First-principles data

HSE06 ΔSCF on r²SCAN+rVV10 geometries predicts that an N atom (bonded to 2 C and Si, and to Si of the surface) of intact adsorbed SiMe3(NMe2) on 2×1-reconstructed Si(100) slab with both atoms of every dimer singly F-terminated (at a coverage of 0.85/nm²) (remark: its lab check passed, but had no case like this) has a binding energy Eb of the nitrogen 1s level with respect to the vacuum level of the surface without adsorbates (calibrated to one measured line) of 406.29 eV.
ωB97M(2)//PBE0-D3(BJ) gives the gas-phase reaction WOCl4 + HF → WOFCl3 + HCl (remark: not checked against measurements; the barrier from the reactants' complex may be much higher) a HTS − ΣH(separated reactants) at 298 K, one step of 21.6 kJ mol⁻¹.
LC-ωPBE-D3(BJ)/SMD//B3LYP-D4 predicts that the aqueous cleavage of the Ga-P bond of Ga(OH)2(H2O)-PH2 (a cluster model of GaP) by HF (3 further explicit waters, etchant at 1 mol/L, a path on which the metal first binds the new group) (remark: this method missed its lab check; in ωB97M-V/SMD it lies below a neighboring minimum, so is no barrier from that side; includes the metal's uptake of water; the metal may hold too few waters) has a Gibbs free energy change from the isolated reactants to transition state 3 (gallium–phosphorus bond scission) at 25 °C of -16.5 kJ mol⁻¹.
HSE06 ΔSCF on r²SCAN geometries predicts that an O atom (of a hydroxyl; neighbours In at 2.21 Å (which has 6 O), In at 2.21 Å (5 O), In at 2.21 Å (6 O); H at 0.999 Å; 1.0 Å from the defect) at interstitial H (charge +1; as a hydroxyl; nearest metals Ga at 2.4 Å, In at 2.6 Å, In at 2.6 Å, Zn at 2.7 Å and In at 2.8 Å) in amorphous 3:1:2 indium-gallium-zinc oxide (remark: a learned potential made the glass; without the cell's charged background, about 0.2 eV higher per unit of positive charge) has an O 1s core-level shift (CLS) from the mean O binding energy in the pristine film of 1.25 eV.
LAK ΔSCF on r²SCAN geometries predicts that a random atom in amorphous InGaZnO4 of low density (5.24 g/cm³) (defect-free) (remark: not checked against measurements; a learned potential made the glass) has a Ga 2p core-level shift (CLS) averaged over 16 sites and referenced to the mean Ga binding energy in the defect-free film of -0.04 eV, a Ga 2p core-level binding energy shift relative to the Ga average in the defect-free film (minimum over 16 sites) of -0.53 eV, a Ga 2p core-level shift (CLS) from the mean Ga 2p BE of the defect-free film, maximum across 16 sites of 0.45 eV, a 1-standard-deviation spread of the Ga 2p XPS chemical shift over 16 sites of 0.25 eV, a mean shift in Ga 2p core-electron binding energy (ΔCEBE) across the 13 sites whose first coordination shell is 4 O, measured from the Ga average in the defect-free film of -0.02 eV and a mean shift in Ga 2p core-electron binding energy (ΔCEBE) across the 3 sites whose first coordination shell is 5 O, measured from the Ga average in the defect-free film of -0.14 eV.
HSE06 hybrid DFT predicts that an interstitial Si atom in As1 Ge1 Se1 (Pnna, orthorhombic) (chemical potentials referenced to the elemental phases) (remark: a lower state may be missing; the guest may have taken a host atom's site; not checked against measurements) has a formation energy for EF in the middle of the band gap of 2.22 eV, a ground-state defect charge for EF − EV = Eg/2 of 0.00 e and an E_form at the VBM (q = 0) of 2.22 eV.
r2SCAN meta-GGA gives interstitial Ga in amorphous SiO₂ (defect charge +2, energetically preferred site of each cell, arithmetic mean over cells) (remark: a learned potential made the glass) a net Bader charge of Ga of 1.43 e and a total magnetisation of 1 μB.
rev-vdW-DF2 predicts that AlH₃* on Ir(111) (remark: this method missed its lab check on binding energies; a bond is so stretched that an adsorbate may be little more than its pieces) has a Gibbs adsorption energy within the harmonic approximation at 200 °C and 10 Pa of -3.01 eV, a Gibbs adsorption energy within the harmonic approximation at 300 °C and 10 Pa of -2.77 eV and a Gibbs adsorption energy within the harmonic approximation at 400 °C and 10 Pa of -2.53 eV.
r2SCAN meta-GGA gives Ta on Ce's site in ceria (CeO2) (Fm-3m) (remark: this charge state isn't settled) a distance between Ta and its nearest neighbor O in the +2 charge state of 1.94 Å, a displacement of Ta from the lattice site in charge state +2 of 0.17 Å, a distance between Ta and its nearest neighbor O in the 0 charge state of 1.94 Å and a displacement of Ta from the lattice site in charge state 0 of 0.01 Å.
LAK on r²SCAN geometries predicts that a Ga atom (bonded to 5 O; 3.86 Å from the defect) at an O vacancy holding one H (charge -1; as H on metal; the missing O was bonded to 4 Ga; nearest metals Ga at 1.2 Å, Ga at 1.5 Å, Ga at 3.2 Å, Ga at 3.4 Å and Ga at 3.4 Å) in am-Ga₂O₃ (remark: such values missed their lab check; a learned potential made the glass; metals trap two of the electrons, and in HSE06 such forms are almost never as stable as charge +1) has a ⁷¹Ga quadrupole coupling C_Q (eQV_zz/h) of 14.5 MHz.
r2SCAN meta-GGA predicts that polar orthorhombic (Pca21) HfO₂ with Sc on 9.38% of the cation sites and P on 9.38% of the cation sites (stress-free, one Hf₂₆Sc₃P₃O₆₄ SQS, monodomain, 1 = long axis, 3 = polarization direction with fluorite as the nonpolar reference) (remark: not checked against measurements; functionals disagree widely) has a d33 piezoelectric coefficient of 0.5 pm/V and a clamped-film piezoelectric coefficient d33,f along c of -1.69 pm/V.
r2SCAN meta-GGA predicts that an interstitial W atom in hexagonal GaN (net magnetization 2 μB (q = +2), 1 μB (q = +1), metastable geometry for q = +1) (remark: this method missed its lab check) has a double donor level (+2/+1) above Ev of 2.26 eV and a double donor level (+2/+1) below Ec of 0.10 eV.